Compound  Case  Theory  Remark  Result
the gas-phase reaction Mo((CH3)3CN)2Cl2 → Mo((CH3)3CN)(NH)Cl2 + CH3C(CH2)CH3  -  optB88-vdW//PBE0-D3(BJ)  not checked against measurements  reaction enthalpy at 298 K 99.6 kJ/mol
gas-phase reaction Al(N(CH3)2)2Cp → Al(N(CH3)2)Cp + N(CH3)2  -  rev-vdW-DF2//PBE0-D3(BJ)  not checked against measurements  reaction enthalpy at 298 K 327.2 kJ/mol
gas-phase abstraction Ru(chd)(CO)3 + NH2 → Ru(cyclo[CH2CHCHCHCHCH])(CO)3 + NH3  chd: 1,3-cyclohexadiene  PBE0-D3(BJ)//ωB97X-D3(BJ)  the same calculation in ωB97M-V missed its lab check on transition metals' reaction enthalpies  reaction enthalpy at 298 K -82.1 kJ/mol
gas-phase reaction ZrCp2Cl2 + H2O → ZrCp2Cl(OH) + HCl  -  ωB97M(2)//PBE0-D3(BJ)  not checked against measurements  reaction enthalpy at 298 K 50.5 kJ/mol
gas-phase reaction cyclo[CH(SiI3)CHCHCHCH] → Cp + SiI3  -  optB88-vdW//PBE0-D3(BJ)  not checked against measurements  reaction enthalpy at 298 K 249.1 kJ/mol
formation of RhCl2 and CH3Cl from RhCl3 and CH3 via gas-phase abstraction  -  PBE0-D3(BJ)//ωB97X-D3(BJ)  the same calculation in ωB97M-V missed its lab check on transition metals' reaction enthalpies; a ground state's spin is unsure  reaction enthalpy at 298 K -157.2 kJ/mol
gas-phase reaction CoHBr → Co + HBr  -  ωB97M(2)//PBE0-D3(BJ)  not checked against measurements  reaction enthalpy at 298 K 201.9 kJ/mol
gas-phase reaction VCp2 + H2O → VCp(OH) + CpH  -  ωB97M-V//PBE0-D3(BJ)  not checked against measurements  reaction enthalpy at 298 K 118.7 kJ/mol; Gibbs energy of reaction at 298 K and 1 bar 106 kJ/mol; Gibbs energy of reaction at 500 K and 1 bar 97 kJ/mol; Gibbs energy of reaction at 700 K and 1 bar 87 kJ/mol
the gas-phase reaction Ti(NMe2)3(NiPr2) → Ti(NHiPr)(NMe2)3 + propene  -  PBE0-D3(BJ)  not checked against measurements  reaction enthalpy at 298 K 78.5 kJ/mol; reaction entropy at 298 K and 1 bar 206 J/(mol K)
gas-phase reaction ZnH2 + NH3 → ZnH(NH2) + H2  -  ωB97M-V//PBE0-D3(BJ)  not checked against measurements  reaction enthalpy at 298 K -8.3 kJ/mol; Gibbs energy of reaction at 298 K and 1 bar -8 kJ/mol; Gibbs energy of reaction at 500 K and 1 bar -8 kJ/mol; Gibbs energy of reaction at 700 K and 1 bar -10 kJ/mol
gas-phase reaction YI3 + H2O → YI2(OH) + HI  -  ωB97M(2)//PBE0-D3(BJ)  not checked against measurements  reaction enthalpy at 298 K 26.0 kJ/mol
the gas-phase reaction Al(CH3CH(CH3)O)(CH3)2 + Si(NH2)(OSiH3)3 → Al(CH3)2(NH2) + Si(OSiH3)3(OCH(CH3)2)  second reactant: a molecular model of an amino group on oxide; surface modeled: silicon oxynitride  PW6B95-D3(BJ)//ωB97X-D3(BJ)  not checked against measurements  reaction enthalpy at 298 K -7.9 kJ/mol
the gas-phase reaction CH3CH(CH3)OH → CH3CHOH + CH3  -  rev-vdW-DF2//PBE0-D3(BJ)  not checked against measurements  reaction enthalpy at 298 K 348.4 kJ/mol
gas-phase reaction NH3 + Si(O)(OSiH3)2 → Si(OH)(NH2)(OSiH3)2  second reactant: a molecular model of a silanone, which is an Si=O; surface modeled: silica  CCSD(T)//ωB97X-D3(BJ)  not checked against measurements  reaction enthalpy at 298 K -254.5 kJ/mol
formation of RhCl2 and SiH3Cl from RhCl3 and SiH3 via gas-phase abstraction  -  r²SCAN-D4//ωB97X-D3(BJ)  the same calculation in ωB97M-V missed its lab check on transition metals' reaction enthalpies; a ground state's spin is unsure  reaction enthalpy at 298 K -221.0 kJ/mol
the gas-phase ligand exchange SiCl4 + Si2H6 → SiHCl3 + SiH3SiH2Cl  -  PW6B95-D3(BJ)//ωB97X-D3(BJ)  not checked against measurements  reaction enthalpy at 298 K 1.1 kJ/mol
the gas-phase oxidative addition Ru(chd)(CO)2 + HCl → RuH(chd)Cl(CO)2  chd: 1,3-cyclohexadiene  ωB97M-V//ωB97X-D3(BJ)  this method missed its lab check on transition metals' reaction enthalpies; the path may end in a higher isomer of the product  reaction enthalpy at 298 K -107.8 kJ/mol; Gibbs energy of reaction at 100 °C and 1 bar -49.6 kJ/mol; Gibbs energy of reaction at 200 °C and 1 bar -33.8 kJ/mol; Gibbs energy of reaction at 300 °C and 1 bar -18.2 kJ/mol; Gibbs energy of reaction at 400 °C and 1 bar -2.6 kJ/mol
the gas-phase reaction Sr(NEtMe)2 → SrH(NEtMe) + MeN=CHMe  -  PBE0-D3(BJ)  not checked against measurements  reaction enthalpy at 298 K 158.5 kJ/mol; reaction entropy at 298 K and 1 bar 186 J/(mol K)
the gas-phase reaction PdCp(allyl) + H2 → PdCpH + propene  -  ωB97M(2)//PBE0-D3(BJ)  not checked against measurements  reaction enthalpy at 298 K 142.4 kJ/mol
gas-phase reaction Hdmpd → dmpd + H  Hdmpd: 2,4-dimethyl-1,3-pentadiene, dmpd: 2,4-dimethylpentadienyl  RPBE//PBE0-D3(BJ)  not checked against measurements  reaction enthalpy at 298 K 319.0 kJ/mol
the gas-phase reaction Al(iPr-amd)Cl2 → Al(CH3)Cl2 + CH3CH(CH3)NC(CH3)NCHCH3  iPr-amd: N,N'-diisopropylacetamidinate  r²SCAN+rVV10//PBE0-D3(BJ)  not checked against measurements  reaction enthalpy at 298 K 292.2 kJ/mol
gas-phase reaction MoCl4(NCMe)2 + H2 → MoHCl3(NCMe)2 + HCl  NCMe: acetonitrile  ωB97M(2)//PBE0-D3(BJ)  not checked against measurements  reaction enthalpy at 298 K 100.4 kJ/mol
gas-phase reaction Ir(thd)(cod) + H2 → IrH(cod) + Hthd  cod: 1,5-cyclooctadiene, thd: 2,2,6,6-tetramethyl-3,5-heptanedionato  PBE0-D3(BJ)  not checked against measurements  reaction enthalpy at 298 K 179.9 kJ/mol; reaction entropy at 298 K and 1 bar 93 J/(mol K)
gas-phase oxidative addition Ir(acac)(cod) + HCl → IrH(acac)(cod)Cl  acac: acetylacetonate, cod: 1,5-cyclooctadiene  PBE0-D3(BJ)//ωB97X-D3(BJ)  the same calculation in ωB97M-V missed its lab check on transition metals' reaction enthalpies  reaction enthalpy at 298 K -55.9 kJ/mol